Calculated properties

antipolar orthorhombic (Pbca) ZrO2 with Y on 6.25% of the cation sites and compensating vacancies on 1.56% of the O sites, with the dopants filling adjacent cation planes in turn, normal to the polar phase's b axis, stress-free, Zr30Y2O63 cell; r2SCAN+rVV10; effective coordination number of Y 6.4; mean bond length of Y 2.262 Å; effective coordination number of Zr 6.7; mean bond length of Zr 2.147 Å; effective coordination number of O 3.4; mean bond length of O 2.149 Å